{"compound": "Sc2YN3", "space_group": "C2/m", "method": "LDA", "atomic volume [A^3/atom]": 12}
{"compound": "SrFePt", "space_group": "Imma", "system": "+2.4% uniaxial strain along [100]", "method": "PBEsol", "atomic volume [A^3/atom]": 19}
{"compound": "sodium bismuth titanate", "space_group": "P4/mmm", "method": "WC", "atomic volume [A^3/atom]": 12}
{"compound": "ZnAl2O4 spinel", "space_group": "Fd-3m", "system": "-1.5% biaxial strain in the (001) plane", "method": "PBE", "lowest zone-center optical phonon frequency (negative if imaginary) [cm⁻¹]": 185.4, "average ε∞": 3.437, "long-wavelength refractive index n∞ averaged over polarisation directions": 1.854, "extraordinary minus ordinary refractive index": 0.013, "expt.": "unstrained ZnAl2O4 (spinel, Fd-3m): refractive index = 1.805 (at 589 nm)"}